Calculated properties

[r2SCAN+rVV10] Na₆MnTe₄ [P6₃mc]: maximum on-site magnetic moment = 4.32 Bohr magnetons, μ_0M_s = 0.00 T, energy of the lowest non-ferromagnetic order relative to the ferromagnetic state = -2 meV per magnetic atom
[r2SCAN+rVV10] CeSbTe [Pnma]: maximum on-site magnetic moment = 0.96 Bohr magnetons, μ_0M_s = 0.00 T, absolute value of the spin polarization at EF = 0.00 %, energy of the lowest non-ferromagnetic order relative to the ferromagnetic state = -4 meV per magnetic atom